At the transition-state theory on r2SCAN+rVV10 level, a single Ni atom adsorbed at the B step edge (triangular microfacet) of Mg(0001) (remark: this method missed its lab check on barriers; the adatom is metastable, as it's lower once it enters or rearranges the surface) shows a per-path rate constant for hopping along the foot of the step at 25 °C of 7e+07 s⁻¹, a per-path rate constant for hopping along the foot of the step at 100 °C of 5.8e+08 s⁻¹, a per-path rate constant for hopping along the foot of the step at 250 °C of 6.5e+09 s⁻¹ and a per-path rate constant for hopping along the foot of the step at 400 °C of 2.5e+10 s⁻¹.
According to transition-state theory on RPBE with r2SCAN+rVV10's prefactor, the isolated Pd adatom on Os(0001) at an A step (square microfacet) (remark: the same calculation in r2SCAN+rVV10 missed its lab check on barriers) has a per-path rate constant for hopping along the foot of the step at 25 °C of 190 s⁻¹, a per-path rate constant for hopping along the foot of the step at 100 °C of 24000 s⁻¹, a per-path rate constant for hopping along the foot of the step at 250 °C of 6e+06 s⁻¹ and a per-path rate constant for hopping along the foot of the step at 400 °C of 1.3e+08 s⁻¹.
According to transition-state theory on PBEsol, a single Fe atom adsorbed at the B step edge (triangular microfacet) of Rh(111) (remark: the same calculation in r2SCAN+rVV10 missed its lab check on barriers) has a per-path rate constant for hopping along the foot of the step at 25 °C of 35000 s⁻¹, a per-path rate constant for hopping along the foot of the step at 100 °C of 1.3e+06 s⁻¹, a per-path rate constant for hopping along the foot of the step at 250 °C of 8.1e+07 s⁻¹ and a per-path rate constant for hopping along the foot of the step at 400 °C of 8e+08 s⁻¹.
According to transition-state theory on RPBE with PBEsol's prefactor, a single Mn atom adsorbed at the B step edge (triangular microfacet) of Hf(0001) (remark: the same calculation in r2SCAN+rVV10 missed its lab check on barriers; functionals disagree on its spin; only a scale, as the barrier is under 3 kT) has a per-path rate constant for hopping along the foot of the step at 400 °C of 2.8e+11 s⁻¹.
At the transition-state theory on r2SCAN+rVV10 level, a single Co atom adsorbed at the B step edge (triangular microfacet) of Au(111) (remark: this method missed its lab check on barriers) shows a per-path rate constant for hopping along the foot of the step at 25 °C of 4.2e+06 s⁻¹, a per-path rate constant for hopping along the foot of the step at 100 °C of 6.1e+07 s⁻¹, a per-path rate constant for hopping along the foot of the step at 250 °C of 1.3e+09 s⁻¹ and a per-path rate constant for hopping along the foot of the step at 400 °C of 7.1e+09 s⁻¹.
At the transition-state theory on r2SCAN+rVV10 with PBEsol's prefactor level, a single Zn atom adsorbed at the B step edge (triangular microfacet) of Pd(111) (remark: this method missed its lab check on barriers; the slab's magnetism may be an artefact) shows a per-path rate constant for hopping along the foot of the step at 25 °C of 9.9e+06 s⁻¹, a per-path rate constant for hopping along the foot of the step at 100 °C of 1.2e+08 s⁻¹, a per-path rate constant for hopping along the foot of the step at 250 °C of 1.9e+09 s⁻¹ and a per-path rate constant for hopping along the foot of the step at 400 °C of 9e+09 s⁻¹.
According to transition-state theory on PBEsol with r2SCAN+rVV10's prefactor, a single Ti adatom at an A step (with a square microfacet) of Al(111) (remark: the same calculation in r2SCAN+rVV10 missed its lab check on barriers; the adatom is metastable, as it's lower once it enters or rearranges the surface) has a per-path rate constant for hopping along the foot of the step at 25 °C of 3.7e+06 s⁻¹, a per-path rate constant for hopping along the foot of the step at 100 °C of 6e+07 s⁻¹, a per-path rate constant for hopping along the foot of the step at 250 °C of 1.5e+09 s⁻¹ and a per-path rate constant for hopping along the foot of the step at 400 °C of 8.7e+09 s⁻¹.
According to transition-state theory on RPBE with r2SCAN+rVV10's prefactor, Ti/Pt(100), single adatom at a close-packed step (remark: the same calculation in r2SCAN+rVV10 missed its lab check on barriers; the adatom is metastable, as it's lower once it enters or rearranges the surface) has a per-path rate constant for hopping along the foot of the step at 25 °C of 0.011 s⁻¹, a per-path rate constant for hopping along the foot of the step at 100 °C of 9.8 s⁻¹, a per-path rate constant for hopping along the foot of the step at 250 °C of 24000 s⁻¹ and a per-path rate constant for hopping along the foot of the step at 400 °C of 1.8e+06 s⁻¹.
According to transition-state theory on PBEsol with r2SCAN+rVV10's prefactor, Sb/Cu(100), single adatom at a close-packed step (remark: the same calculation in r2SCAN+rVV10 missed its lab check on barriers) has a per-path rate constant for hopping along the foot of the step at 25 °C of 1.8e+07 s⁻¹, a per-path rate constant for hopping along the foot of the step at 100 °C of 1.9e+08 s⁻¹, a per-path rate constant for hopping along the foot of the step at 250 °C of 2.7e+09 s⁻¹ and a per-path rate constant for hopping along the foot of the step at 400 °C of 1.2e+10 s⁻¹.